Calculated properties

[HSE06] Y₂NiZn [Fm3̄m], cobalt at the nickel position (Co_Ni), on 1 of 8 sublattice sites: near-Fermi-level density of states (DOS, window half-width ≈ 0.4 eV) = 0.535 states/eV per atom
[r2SCAN+rVV10] LaNiN [P4₂/mmc], palladium at the nickel position (Pd_Ni), 25% Pd doping: near-Fermi-level density of states (DOS, window half-width ≈ 0.4 eV) = 0.435 states/eV per atom
[HISS] Ag₄CuIn₃ [P3m1], neutral silver vacancy (V_Ag) (site 3 of 4), calculated in a cell of 32 atoms: near-Fermi-level density of states (DOS, window half-width ≈ 0.4 eV) = 0.245 states/eV per atom
[WC] NiAg4Al5 [Pm]: near-Fermi-level density of states (DOS, window half-width ≈ 0.4 eV) = 0.277 states/eV per atom
[HSE03] CsCl-type FeSi, copper at the silicon position (Cu_Si), on 1 of 16 sublattice sites: near-Fermi-level density of states (DOS, window half-width ≈ 0.4 eV) = 0.154 states/eV per atom
[LAK] PtNi₂Si₃ [R3m]: near-Fermi-level density of states (DOS, window half-width ≈ 0.4 eV) = 0.389 states/eV per atom
[vdW-DF-cx] Sr2ZrAlO6 [I4/mmm], S substituting for O, 1 in 18: near-Fermi-level density of states (DOS, window half-width ≈ 0.4 eV) = 0.477 states/eV per atom
[MS-PBEl] B1 HfC, nickel at the hafnium position (Ni_Hf), on 1 of 16 sublattice sites: near-Fermi-level density of states (DOS, window half-width ≈ 0.4 eV) = 0.172 states/eV per atom
[HSE06] Fr₂HgF₆ [Fm3̄m] (remark: doubtful: the average over energy may be far from the value at the Fermi level itself, and can even change the other way): near-Fermi-level density of states (DOS, window half-width ≈ 0.4 eV) = 0.605 states/eV per atom
[r2SCAN+D3(BJ)-ATM] Sc₁₂ZrIn₃ [P4/mmm], tin at the indium position (Sn_In) (site 2 of 2), on 1 of 6 sublattice sites: near-Fermi-level density of states (DOS, window half-width ≈ 0.4 eV) = 1.343 states/eV per atom
[PBEsol] ordered SrTa₀.₅Nb₀.₅O₃ [P4/mmm]: near-Fermi-level density of states (DOS, window half-width ≈ 0.4 eV) = 0.242 states/eV per atom
[PBEsol] SnGe14C [P3m1]: near-Fermi-level density of states (DOS, window half-width ≈ 0.4 eV) = 0.117 states/eV per atom
[r2SCAN+rVV10] Mo₃SnS₇Te [P3m1], chromium at the molybdenum position (Cr_Mo) (site 1 of 3), on 1 of 9 sublattice sites: near-Fermi-level density of states (DOS, window half-width ≈ 0.4 eV) = 0.120 states/eV per atom, total spin moment ms of the cell = 0.021 μ_B, maximum site-projected spin moment = 1.891 μ_B
[LDA] ordered Zr₃Ga₀.₅Al₀.₅ [P6̄m2], neutral antisite aluminum on the gallium sublattice (Al_Ga), calculated in a cell of 48 atoms: near-Fermi-level density of states (DOS, window half-width ≈ 0.4 eV) = 0.917 states/eV per atom
[r²SCAN] Fe2Ni9Cu [P4/mmm], neutral H interstitial, 48-atom cell: near-Fermi-level density of states (DOS, window half-width ≈ 0.4 eV) = 0.686 states/eV per atom, spin polarisation of the electronic states near the Fermi level = -59.64 %, total spin moment ms of the cell = 47.33 μ_B, maximum site-projected spin moment = 3.111 μ_B
[AM05] Mo3B2 [P4/mbm]: near-Fermi-level density of states (DOS, window half-width ≈ 0.4 eV) = 0.539 states/eV per atom